First-principles data

formula	space group	case	functional	zero-frequency IPA refractive index n(0)	long-wavelength birefringence in the independent-particle approximation
LiCa3SnSb	Pmc21	gap: G0W0, wavelength: 1064, thickness: 500	r2SCAN with independent particles and G0W0's gap, at long wavelengths	3.32	0.021
Rb4ZnO3	P63/mmc	gap: HSE06, wavelength: 589, thickness: 500	r2SCAN with independent particles and HSE06's gap, at long wavelengths	1.70	0.077